crystal	space group	theory	unscreened plasma energy of free electrons [eV]	lowest plasmon [eV]	plasmonic quality −ε1/ε2 at 633 nm	sunlight absorbed by an opaque piece [%]	daylight through a 10 nm film [%]	mean interband ε2 from 800 to 2500 nm
ZnAuMg₂	Fm3̄m, #225	DFT (r2SCAN)	8.72	11.42	2.6	14	22	34